DFT results

Calculations on one Sc atom on a free-standing octahedral (1T) HfSe2 monolayer missing one Se atom from the upper face and a nearest Se atom from the lower face with RPBE on r2SCAN+rVV10 geometries (remark: not checked against measurements; may not be converged; the empty opening is metastable) yield a barrier to cross the sheet from its landing position of 1.34 eV.
Calculations on one B atom on free-standing monolayer h-BN with a six-atom hole (one ring) with r2SCAN+rVV10 (remark: r2SCAN+rVV10 missed the one such barrier measured; the atom falls into the opening, which then holds it; leaving the opening costs more; changing places with one of the sheet's atoms may be far easier) yield an Ea for sheet penetration from the landing site of 0.00 eV.
With r2SCAN+rVV10, we obtain for an isolated P atom on free-standing pristine single-layer 1H-WS2 (remark: r2SCAN+rVV10 missed the one such barrier measured; the atom probably desorbs more easily than it passes) an Ea for sheet penetration from the landing site of 3.97 eV.
With RPBE on r2SCAN+rVV10 geometries, we obtain for one iron atom on free-standing monolayer 1H-WSe2 with oxygen in place of one selenium of the upper face (remark: not checked against measurements; assumes that the spin changes freely) an energy barrier for penetration through the sheet from above, measured from the landing site of 1.33 eV and an energy barrier for penetration through the sheet from below, measured from the landing site of 1.41 eV.
Calculations on one In adatom on free-standing graphene with an isolated C vacancy at a biaxial tensile strain of 2% with rev-vdW-DF2 on r2SCAN+rVV10 geometries (remark: not checked against measurements; assumes that the spin changes freely) yield a barrier to cross the sheet from its landing position of 3.02 eV.
Calculations on one Zn atom on a free-standing octahedral (1T) TiS2 monolayer missing one S atom from its upper face with rev-vdW-DF2 on r2SCAN+rVV10 geometries (remark: not checked against measurements; assumes that the spin changes freely) yield an energy barrier for penetration through the sheet from above, measured from the landing site of 1.84 eV and an energy barrier for penetration through the sheet from below, measured from the landing site of 1.28 eV.
With RPBE on r2SCAN+rVV10 geometries, we obtain for single In atom on suspended monolayer h-BN with a B monovacancy, 6% biaxial tension applied (remark: not checked against measurements; leaving the opening costs more) a barrier to cross the sheet from its landing position of 0.03 eV.
With RPBE on r2SCAN+rVV10 geometries, we obtain for lone strontium adatom on suspended monolayer 1H-WS2 with one W and three of its coordinating S atoms missing, cut from the upper surface (remark: not checked against measurements; leaving the opening costs more) an energy barrier for penetration through the sheet from above, measured from the landing site of 2.01 eV and an energy barrier for penetration through the sheet from below, measured from the landing site of 2.04 eV.
With rev-vdW-DF2 on r2SCAN+rVV10 geometries, we obtain for V single atom on free-standing 1L 1H-MoS2 with three S column vacancies about one ring (remark: not checked against measurements; leaving the opening costs more) a barrier to cross the sheet from its landing position of 1.56 eV.
With rev-vdW-DF2 on r2SCAN+rVV10 geometries, we obtain for one Cs adatom on free-standing monolayer h-BN with a tetravacancy (one N and its three neighbours removed) whose 6 rim atoms each hold one H (remark: not checked against measurements) a barrier to cross the sheet from its landing position of 2.56 eV.
Calculations on one S atom on a free-standing h-BN monolayer with a single-hexagon pore (six atoms removed), each of the 6 pore-edge atoms saturated by one H with r2SCAN+rVV10 (remark: r2SCAN+rVV10 missed the one such barrier measured; bonds of the sheet break open; the atom probably desorbs more easily than it passes) yield an Ea for sheet penetration from the landing site of 2.06 eV.
With RPBE-D3(0) on r2SCAN+rVV10 geometries, we obtain for O/1H-WSe2 (one O atom, free-standing monolayer, one top-side V_Se) (remark: r2SCAN+rVV10 missed the one such barrier measured; a lower site may be missing; the highest hop lies on one face, not in the crossing; partly strain, at r2SCAN+rVV10's lattice constant) a penetration barrier from the landing site, approaching from above of 5.96 eV and a penetration barrier from the landing site, approaching from below of 1.37 eV.
With RPBE on r2SCAN+rVV10 geometries, we obtain for lone gallium adatom on suspended monolayer 1H-WSe2 with one W and three of its coordinating Se atoms missing, cut from the upper surface (remark: not checked against measurements; a trap on the path costs more to leave; from below, a trap on the path costs more to leave; leaving the opening costs more) an energy barrier for penetration through the sheet from above, measured from the landing site of 0.52 eV and an energy barrier for penetration through the sheet from below, measured from the landing site of 0.42 eV.
Calculations on Hf adatom on a free-standing 1H-WSe2 monolayer with two neighbouring V_Se2 column vacancies, top and bottom Se missing in each with r2SCAN+rVV10 (remark: not checked against measurements; leaving the opening costs more) yield a barrier to cross the sheet from its landing position of 1.41 eV.
With HSE06-D3(BJ) on r2SCAN+rVV10 geometries, we obtain for one F atom on free-standing graphene with a six-atom hole (one ring) whose 6 rim atoms each carry one F (remark: r2SCAN+rVV10 missed the one such barrier measured; the atom probably desorbs more easily than it passes; changing places with one of the sheet's atoms may be far easier; changing places with one of the sheet's atoms is probably far easier; partly strain, at r2SCAN+rVV10's lattice constant) an Ea for sheet penetration from the landing site of 3.04 eV.
Calculations on one Zr atom on an unsupported 1H-MoS2 monolayer in which a single Mo is replaced with Re with RPBE on r2SCAN+rVV10 geometries (remark: not checked against measurements) yield a barrier to cross the sheet from its landing position of 2.28 eV.